First-principles data

| Compound | System | Theory | Remark | Result |
|---|---|---|---|---|
| amorphous HfO2 | reaction Hf-O + HBr → Hf-Br + H-O of one molecule with one Hf-O bond, at one 2.21 Å bond picked for a low transition state, with the attacked Hf bonded to 7 O, and the leaving O to 3 Hf at angles of 93° and 122° to the bond, in the product | r2SCAN+rVV10 | a learned potential made the glass; other bonds change too; the molecule splits at another bond first; the attacked bond doesn't fully break | net Bader charge of the hafnium atom under attack 2.63 e; QTAIM charge of the leaving O atom -1.36 e; Bader effective charge of the Br atom originating from the molecule -0.63 e; AIM charge on the hydrogen atom being transferred 0.59 e |
| amorphous HfSiO4 | reaction Hf-O + HCl → Hf-Cl + H-O of one molecule with one Hf-O bond, at one 1.95 Å bond picked for a low product, with the attacked Hf bonded to 6 O, and the leaving O to 2 Hf at an angle of 107° to the bond, before the molecule comes | r2SCAN+rVV10 | a learned potential made the glass | net Bader charge of the hafnium atom under attack 2.58 e; QTAIM charge of the leaving O atom -1.21 e |
| amorphous Hf2Si2O5N2 | reaction Hf-N + HF → Hf-F + H-N of one molecule with one Hf-N bond, at one 2.12 Å bond picked for a low product, with the attacked Hf bonded to 3 N and 3 O, and the leaving N to 2 Si and 1 Hf at angles of 121° and 123° to the bond, before the molecule comes | r2SCAN+rVV10 | a learned potential made the glass | net Bader charge of the hafnium atom under attack 2.49 e; QTAIM charge of the leaving N atom -2.18 e |